crystal; space group; system; functional; remark; result
Nb2LaRbO7; Imma; (010)-oriented surface, top layer half a layer of Rb, then O, from the bulk band edges; r2SCAN; -; ionization potential 4.76 eV
c-indium oxide; -; C_{O}–Zr_{In} center; r2SCAN; "C_O–Zr_In(+7) may not be converged; the host may rearrange around C_O–Zr_In(+5); C_O–Zr_In(+5) may not be converged"; transition level above valence band (+7/+5) 0.07 eV
SnP2O3Cl8; P-1; (100)-oriented surface, top layer Cl, then Cl and Cl; r2SCAN+rVV10; -; tensile surface stress averaged over directions 0.0 N/m
copper(II) tetrafluoroborate (Cu(BF4)2); C2/m; (110)-oriented surface, top layer F, then F and B; r2SCAN+rVV10; -; surface energy 0.11 J/m²